Computed values

CaMg2Bi2 (10-11)/SrMg2Bi2 (10-11) by r2SCAN+rVV10 → interfacial work of separation 1.01 J/m², shortest film–substrate distance 2.91 angstrom, interface dipole potential 0.200 eV